Computed values

formula, case, method, remark, result
"GaN:Sn (P63mc, [Sn] = 2.7×10²¹ cm⁻³, 6.25% of N sites)", "neutral dopants in a periodic supercell, lattice constants fixed at the undoped r2SCAN values, 3m site symmetry", DFT (r2SCAN), not checked against measurements, mean NN distance dNN of Sn 2.314 Å; shortest Sn nearest-neighbor distance 2.307 Å; longest first-neighbour distance around the tin atom 2.316 Å; displacement of the Sn atom from its ideal lattice site 0.23 Å; mean bond distance between the atom to be replaced and its first neighbours in the perfect host crystal 1.948 Å
diffusion of the interstitial N along the coincidence interface of NiAl(110) with two sheets of graphene, "matched at 9:20 surface cells, rotated by 30°, graphene strained by 0.8% and -1.2%", r2SCAN+rVV10, the same calculation in r2SCAN missed its lab check; an idealized interface, defect segregation energy with respect to bulk NiAl (negative = bound) -1.82 eV
interstitial H defect in the near-interface region of an amorphous HfO₂/monolayer WS₂ stack, "0.4 Å into the monolayer WS2 from interface 1, bonded to 1 O at charge +1, bonded to 1 Hf at charge -1, Fermi level at the VBM of monolayer WS2, against H2 molecules", HSE06+D3(BJ), one site in one model; its depth differs with its charge; not checked against measurements, formation energy (q = -1) 2.39 eV
"substitutional Si on the C site near the interface of SiO₂ on the polar faces of 4H-SiC, model 3", "site bound to 4 Si in 4H-SiC, 6.4 Å from interface 1, where its (0001) silicon face meets SiO₂", HISS, one site in one model; one charge is only metastable; the same calculation in HSE06 missed its lab check, (+2/+1) charge transition level above the VBM of 4H-SiC -0.15 eV
diffusion of Th within the plane of the Σ3 (112)/[11̄0] symmetric tilt GB of FCC Ir, -, DFT (r2SCAN), this method missed its lab check, "Arrhenius activation energy for diffusion along [11̄0], including any point-defect formation term 2.73 eV; Arrhenius activation energy for diffusion along [111̄], including any point-defect formation term 3.57 eV; activation energy in the easiest direction minus the bulk value -0.26 eV; activation energy in the easiest direction minus the bulk value, plus the segregation energy -2.46 eV"
luzonite Ga₀.₇₅Al₀.₂₅As, "nickel substitutional on aluminum, ordered alloy", r2SCAN with HSE06 band edges, this method missed its lab check on levels, zero-phonon line energy E_ZPL for capture of an electron by the defect with charge 0 1.08 eV; reorganization energy for electron capture by the q = 0 defect 0.16 eV; average phonon energy for electron capture in charge state 0 22 meV; Huang–Rhys factor (lower bound) for electron capture in the 0 charge state 7.5; classical electron capture barrier for charge state 0 1.31 eV; FWHM at 300 K of the luminescence from electron capture by a centre of charge 0 0.22 eV
bare Ru(0001), "band of the C-C stretch of CH bonded to two C and Ru (mixed with the bend of CH bonded to two C and two Ru; the 4th highest in wavenumber of 4 such; one mode per cell) at the reacting site after the step RuCp2 → C10H9Ru* + H* (RuCp2 dissociates at a C-H bond of a ring), 1.0 nm² cell", DFT (PBEsol), such values missed their lab check in r2SCAN+rVV10; the product may have lower forms, band position (harmonic approximation) 1046 cm⁻¹
N vacancy near the interface of Si₃N₄ on the polar faces of GaN, "interface 2: N-polar GaN(0001̄) against Si₃N₄, site 0.8 Å into GaN with 3 Ga and 1 Si neighbours", hybrid DFT (HSE06), one site in one model, net spin polarization N↑ − N↓ in charge state -3 0.00 μB; minimum Si-Ga distance across the vacancy (q = -3) 2.37 Å
interstitial H in amorphous In-Si-Zn oxide (In:Si:Zn = 3:1:2), "charge -1, with H bonded to In at 1.84 Å, Zn at 1.86 Å, and 2.44 Å from the nearest O", DFT (r2SCAN), a learned potential made the glass; this method's wavenumbers just missed their lab check, wavenumber of the stiffest harmonic H mode 1551 cm⁻¹; Bader atomic charge of H -0.48 e
silicon-rich amorphous SiN:H containing 13 at.% hydrogen (modeled as Si₅₂N₅₆H₁₆), "reaction Si-Si + NH3 → Si-NH2 + H-Si of one molecule with one Si-Si bond, for cleavage of one typical 2.36 Å bond between the Si under attack (bound to 1 H, 2 N, 1 Si) and the departing Si (bound to 3 N, 1 Si, at 104°, 107° and 116° to that bond)", PBE0-D3(BJ) on r2SCAN+rVV10 geometries, the same calculation in r2SCAN+rVV10 missed its lab check on reaction energies; the glass is a bond-switching model, "ΔE_rxn (vs. free molecule + empty glass, negative = favourable) 0.38 eV"
reaction OH* → H* + O* on Si/Ti-terminated C54-TiSi2(131) (axes a < b < c), -, optB88-vdW//rev-vdW-DF2, the same calculation in rev-vdW-DF2 missed its lab check; the surface itself rearranges, activation barrier relative to the adsorbed reactant 0.82 eV
wurtzite Al₀.₈₆Sc₀.₁₄N(0001) sandwiched between short-circuited W-terminated WN(0001) electrodes, "8 cation planes, zigzag-chain ordered alloy of the minority cation, NiAs-type WN clamped to the film's in-plane lattice parameter, abrupt single-domain supercell, planes numbered from the interface facing the tail of P", r2SCAN+rVV10, not checked against measurements, average cation Bader charge in cation layer 7 2.32 e; average cation Bader charge in cation layer 8 2.17 e
"ZrO₂ (orthorhombic, Pca21, polar) with 3.12% of the anions replaced by S", "uniform P → −P switching, polar ↔ spacer layer conversion, unstressed Zr₃₂O₆₂S₂ cell", HSE06 on r2SCAN+rVV10 geometries, not checked against measurements, barrier height for polarization switching 66.1 meV per formula unit
amorphous GaZnO_x (Ga/Zn = 1/5), "Zn atom (neighbours O at 1.96, 1.97 and 2.22 Å; nearest metal Zn at 2.60 Å; 2.19 Å from the defect) with the most spin in its sphere at an O vacancy holding one H (charge 0; as H on metal; the missing O was bonded to 4 Zn; nearest metals Zn at 1.9 Å, Zn at 1.9 Å, Zn at 2.2 Å, Zn at 2.7 Å and Zn at 2.9 Å)", LAK on r2SCAN geometries, not checked against measurements; a learned potential made the glass; it may ionize in a larger cell; the isotropic part lacks core polarization; this form is never the stable one in HSE06, ⁶⁷Zn Fermi contact coupling constant 350 MHz; smallest-magnitude principal value of the ⁶⁷Zn hyperfine tensor 338 MHz; principal ⁶⁷Zn HFCC (middle in magnitude) 342 MHz; principal ⁶⁷Zn hyperfine coupling constant of largest magnitude 370 MHz
one Ag adatom at the triangular-microfaceted B step of the Au(111) surface, -, transition-state theory on PBEsol with r2SCAN+rVV10's prefactor, "the same calculation in r2SCAN+rVV10 missed its lab check on barriers; the prefactor is assumed, and may be tenfold off", push-out rate per path for descending the step at 25 °C 250000 s⁻¹; push-out rate per path for descending the step at 100 °C 5.6e+06 s⁻¹; push-out rate per path for descending the step at 250 °C 1.9e+08 s⁻¹; push-out rate per path for descending the step at 400 °C 1.4e+09 s⁻¹
a single N adatom on W(100), -, transition-state theory on RPBE with r2SCAN+rVV10's prefactor, the same calculation in r2SCAN+rVV10 missed its lab check on barriers; probably depends on the cell's size, site-to-site jump frequency per path along the easiest direction at 25 °C 4900 s⁻¹; site-to-site jump frequency per path along the easiest direction at 100 °C 330000 s⁻¹; site-to-site jump frequency per path along the easiest direction at 250 °C 3.9e+07 s⁻¹; site-to-site jump frequency per path along the easiest direction at 400 °C 5.6e+08 s⁻¹
bare TiN(100) surface, "surface Ti atom (bonded to 5 N, and to N of the adsorbate; 0.2 Å above the adsorbate-free surface's top heavy atom) beside the adsorbed product of the step SiMe3(NHSiMe3) → SiMe3* + NHSiMe3*, adsorbed at an areal density of 0.86/nm²", RPBE ΔSCF on r2SCAN+rVV10 geometries, "its lab check passed, but had no case like this; the program warned about the relaxation's electronic state; the product may have lower forms", XPS chemical shift of Ti 2p3/2 from the substrate component 0.49 eV
amorphous InZnO_x (In/Zn = 1/5), "O atom (bonded to 4 Zn; 3.76 Å from the defect) at interstitial H (charge +1; as a hydroxyl; nearest metals Zn at 2.3 Å, Zn at 2.4 Å, In at 2.5 Å, In at 2.7 Å and Zn at 2.9 Å)", DFT (r2SCAN), such values missed their lab check; a learned potential made the glass, ¹⁷O quadrupole coupling C_Q (eQV_zz/h) -1.88 MHz; asymmetry ηQ of the quadrupole coupling tensor 0.40
MoSi2, "step along [1-10] on the (110) surface, C11b structure, unreconstructed, one layer high, from the vicinal (3 3 -2) surface with terraces 11.7 Å wide, second lowest-energy edge termination in PBEsol at midway chemical potentials, whose least coordinated atom is Si with 5 neighbours, stoichiometric", r2SCAN+rVV10 on rescaled PBEsol geometries, such dipoles came out smaller than the few measured ones, step-induced dipole moment μ per edge repeat (μ > 0 lowers the work function) -0.317 D
aqueous half-reaction [Cu(NH3)5(H2O)]³⁺ + e⁻ ⇌ [Cu(NH3)5]²⁺ + H2O, -, ωB97M-V/C-PCM//B3LYP-D4 with no outer waters and a literature proton hydration energy, the same calculation in ωB97M-V/SMD missed its lab check, standard electrode potential relative to the standard hydrogen electrode (SHE) 2.80 V
the reaction Al(C2H5)(dmap)* → Al(dmap)* + C2H5* on Al/Cu-terminated η2-CuAl(001) (axes b < c < a), dmap: 1-dimethylamino-2-propoxide, r2SCAN+rVV10//rev-vdW-DF2, the same calculation in rev-vdW-DF2 missed its lab check, activation barrier relative to the adsorbed reactant 0.81 eV
amorphous InZnO_x (In/Zn = 5/1), "O atom (bonded to 3 In and 1 Zn; 3.12 Å from the defect) at interstitial H (charge -1; as a hydroxyl; nearest metals In at 2.6 Å, In at 2.7 Å, In at 2.7 Å, In at 3.0 Å and In at 3.1 Å)", DFT (r2SCAN), "not checked against measurements; a learned potential made the glass; it may ionize in a larger cell; metals trap two of the electrons, and in HSE06 such forms are almost never as stable as charge +1; includes a lasting rearrangement of the glass; without the cell's charged background, about 0.2 eV higher per unit of positive charge; with the core hole its sign may differ", O 1s BE shift (initial state only) vs. mean O BE of the defect-free film 0.40 eV; initial-state chemical shift of the O 1s XPS binding energy from the same atom's defect-free value 0.25 eV
clean m-HfO₂(1̄11), "surface Hf atom (bonded to 6 O, and to Cl of the adsorbate; 1.3 Å below the adsorbate-free surface's top heavy atom; one of 3 alike) beside reacted SOCl2 (split into ClOS (on Hf and O) and Cl (on Hf)), adsorbed at an areal density of 0.76/nm²", r2SCAN+rVV10, other products may be lower, Hf-O bond length (min) 2.04 Å; maximum Hf–O bond length 2.19 Å; surface–adsorbate Hf–Cl bond length 2.63 Å
NH₂NH on Rh(111) with 9.9 preadsorbed CO per nm², 1.01 nm² of surface per periodic cell, RPBE//rev-vdW-DF2, the same calculation in rev-vdW-DF2 missed its lab check on clean surfaces, "formation energy (reference species: NH₃(g), H₂(g)) 2.02 eV; change in E_ads with respect to the pristine surface (positive = less strongly bound) 0.51 eV"